Computed values

the palladium tin selenide PdSnSe4 (space group P2_1/c, no. 14) was studied in rVV10 (remark: without LO-TO splitting), where its highest optical phonon frequency at Γ equals 193 cm^-1.

C7H5IO2 (space group P2_1, no. 4) (P = 3 GPa) was studied in r²SCAN+D3(BJ) (remark: without LO-TO splitting), where its highest optical phonon frequency at Γ equals 3237 cm^-1.

Within PET-OMat-S (machine-learned potential), BaSrMg5Hg5 (space group Pmmm) (remark: without LO-TO splitting) is found to have a highest optical phonon frequency at Γ of 266 cm^-1.

the cesium silver sulfide CsAgS3 (space group C2/c, no. 15) was studied in PBEsol (remark: without LO-TO splitting), where its highest optical phonon frequency at Γ equals 416 cm^-1.

Within PET-MAD-S 1.6 (machine-learned potential), YPo (space group Fm-3m, no. 225) (remark: without LO-TO splitting) is found to have a highest optical phonon frequency at Γ of 139 cm^-1.

Within PET-MAD-S 1.6 (machine-learned potential), the mercury strontium arsenide Hg4SrAs2 (space group R-3m, no. 166) (remark: without LO-TO splitting) is found to have a highest optical phonon frequency at Γ of 126 cm^-1.

Within vdW-DF, intermetallic MgNbRuAl (space group F-43m, no. 216) (remark: without LO-TO splitting) is found to have a highest optical phonon frequency at Γ of 354 cm^-1.

Within PBEsol, intermetallic Co4PtCu (space group P-6, no. 174) (remark: without LO-TO splitting) is found to have a highest optical phonon frequency at Γ of 276 cm^-1.